First-principles data

formula, space group, method, result
BaCu2O2, "I4_1/amd, No. 141", r2SCAN, electron effective mass m* 0.38 m_e
Al4As2O9, "Pbam, No. 55", DD-r2SCANH with spin-orbit coupling, calculated band gap Eg 6.6 eV